- monoclinic W3MoSb6 (space group Cm): PET-MAD-S 1.6 (machine-learned potential) shear modulus (Hill average) 58.25 GPa, Young's modulus (Hill average) 146.5 GPa, highest zone-centre vibration of the computed cell 274.7 cm⁻¹, energy of mixing from Mo2Sb3 and W2Sb3 in the C2/m structure -2.717 meV/atom, Poisson's ratio (Hill average) 0.257, longitudinal speed of sound in a polycrystal 4.084 km/s
- cubic CrMoNbTa (space group F-43m), (1 1 0)-oriented surface, film 8.9 angstroms in thickness: HSE06 density of states within about 0.2 eV of the Fermi level 0.822 states/eV per atom